First-principles data

substitutional Ir at the Al site of the Σ5 (310)[001] symmetric tilt grain boundary in CsCl-type IrAl, most stable site, one antisite atom per 0.85 nm²; DFT-r2SCAN; shortest Ir-Al distance from the antisite atom 2.69 Å; shortest Ir-Ir distance from the antisite atom 2.72 Å; Bader charge of the Ir antisite atom -0.80 e; Hirshfeld magnetic moment of the Ir antisite atom 0.00 μB; Voronoi volume of the Ir antisite atom 16.0 Å³